Crystal; Symmetry; System; Functional; Remark; Result
CdZnTe2; R3m; neutral Zn vacancy, 28-atom cell, from the pure elements; DFT (PBE); -; energy of formation 2.4 eV
WMoS3Te; P3m1; P substituting for S (site 1 of 3), 1 in 12; r²SCAN+D3(BJ); -; ΔE_sub 1.6 eV
InGaAsSb; R3m; -; DFT (LDA); -; "unit-cell parameter a 4.268 Å; cell parameter along the c axis 21.16 Å; density 5.688 g cm⁻³; mean nearest-neighbour (NN) spacing 2.585 Å; minimum distance between any two atoms 2.557 Å"
Fe3PtNi2; C2/m; (100) surface, 3.8 Å film; DFT (PBEsol); -; "mean nearest-neighbour (NN) spacing 2.381 Å; z_max − z_min of the slab's atomic positions 2.342 Å; minimum distance between any two atoms 2.334 Å"
rhombohedral Mg₂O₆SnTi; R3, no. 146; -; DFT (PBEsol); -; electron band mass 0.76 m_0
Ruddlesden–Popper Ba₃O₇Zr₂; -; phosphorus on the oxygen site (P(O)) (site 3 of 3), sublattice concentration 1/14; DFT (LDA); doubtful; "net spin magnetization integrated over the cell 0.333 μB; largest atomic spin magnetic moment 0.159 μB"
(010)-oriented orthorhombic AsIn₃P₂ surface; Imm2, no. 44; slab thickness = 19.2 Å; RPBE; -; conduction band minimum below the vacuum level 4.3 eV
(112̄0)-oriented hexagonal Sc₂Si₃Y₂ surface; P6̄m2, no. 187; slab thickness = 7.1 Å; DFT (PBEsol); -; "mean nearest-neighbour (NN) spacing 2.638 Å; z_max − z_min of the slab's atomic positions 5.305 Å; minimum distance between any two atoms 2.482 Å"
rhombohedral F₂HLi; R3̄m, no. 166; sulfur on the fluorine site (S(F)), sublattice concentration 1/16; optB86b-vdW; -; "net spin magnetization integrated over the cell 1 μB; largest atomic spin magnetic moment 0.524 μB"
TiSiC2; P3m1; -; DFT (PBEsol); -; "computed largest gap near EF 0.708 eV; computed HOMO-LUMO energy gap ΔEHL 0.708 eV"
(112̄0)-oriented trigonal CdMgO₃Zn surface; P3m1, no. 156; slab thickness = 10.0 Å; DFT (PBEsol); -; specific surface energy 0.9 J m-2
K2Te; Fm-3m; (111) surface, 19.0 Å film; DFT (r2SCAN); -; specific surface energy 0.2 J m-2